Computed values

We ran DFT-HSE06 on the •Ga≡N3 defect near the interface of Si3N4 on polar-face Al0.25Ga0.75N (0.6 Å into the Al0.25Ga0.75N from interface 1, the metal face, (0001), of Al0.25Ga0.75N against Si3N4, total charge 0, reaction: Ga-H + HF → Ga-F + H2) (remark: one path at one site in one model; the bonds that change differ from those named; not checked against measurements) and found that its energy of the final state relative to the neutral passivated site alone and HF in the gas is -0.36 eV and its reaction energy from separated reactants to separated products is -1.24 eV. We ran r2SCAN+rVV10 on a Si dangling bond (backed by three Si, a centre of the Pb family) near the interface of SiO2 on a Si(001) substrate (model #2) (1.2 Å into the Si from interface 2, total charge 0, reaction: Si-H + HF → Si-F + H2) (remark: one path at one site in one model; the products have a lower arrangement; not checked against measurements) and found that its energy of the final state relative to the neutral passivated site alone and HF in the gas is -0.53 eV. We ran RPBE on an As dangling bond (backed by one Al, one Ga and one In) near the interface of Al2O3 on As-terminated In0.5Ga0.5As(001) (1.0 Å into the In0.5Ga0.5As from interface 2, the lower As-terminated (001) face of In0.5Ga0.5As against Al2O3, total charge 0, reaction: As-H + HF → As-F + H2) (remark: one path at one site in one model; an end point may not be fully relaxed; not checked against measurements) and found that its energy of the final state relative to the neutral passivated site alone and HF in the gas is 1.23 eV and its reaction energy from separated reactants to separated products is 0.39 eV. When a Si dangling bond (backed by two Si and one O) near the interface of HfO2/SiO2 on Si(001) (0.5 Å into the Si from interface 4, the lower (001) face of Si against SiO2, total charge 0, reaction: among the atoms of Si-H + HF, a step that breaks Si-H, O-H and Hf-F and forms Si-F, Hf-H and H-H) is calculated with DFT-r2SCAN (remark: one path at one site in one model; not checked against measurements), the energy of the final state relative to the neutral passivated site alone and HF in the gas is -1.56 eV and the reaction energy from separated reactants to separated products is -1.36 eV.